DFT results

When MgHg2ZnTe4 (space group P3m1) is calculated with PBEsol, the C44 is 11.58 GPa, the Poisson's ratio from the Hill-averaged bulk and shear moduli is 0.348, the v_L (polycrystal) is 3.062 km s⁻¹, the polycrystalline transverse sound velocity is 1.478 km s⁻¹ and the elastic Debye temperature θ_D is 154.9 K.
When CuMgSi (space group P4/nmm, tetragonal) is calculated with PET-OMAD-S (machine-learned potential), the C44 is 40.81 GPa, the Poisson's ratio from the Hill-averaged bulk and shear moduli is 0.290, the v_L (polycrystal) is 5.669 km s⁻¹, the polycrystalline transverse sound velocity is 3.082 km s⁻¹ and the elastic Debye temperature θ_D is 410.2 K.
When ordered YGa₀.₅Al₀.₅ (space group Fm3̄m, cubic) is calculated with PBEsol, the C44 is 63.39 GPa, the Poisson's ratio from the Hill-averaged bulk and shear moduli is 0.280, the v_L (polycrystal) is 4.791 km s⁻¹, the polycrystalline transverse sound velocity is 2.649 km s⁻¹ and the elastic Debye temperature θ_D is 312.2 K.
When Cu₈NiCo₃ (space group P3̄m1, trigonal) is calculated with PET-OMat-S (machine-learned potential), the C44 is 51.76 GPa, the maximum zone-centre vibrational frequency of the computational cell is 267.4 cm^-1, the NiCu₂–CoCu₂ mixing energy (P3̄m1 endmembers as reference) is 7.354 meV atom⁻¹, the Poisson's ratio from the Hill-averaged bulk and shear moduli is 0.323, the v_L (polycrystal) is 5.191 km s⁻¹ and the polycrystalline transverse sound velocity is 2.657 km s⁻¹.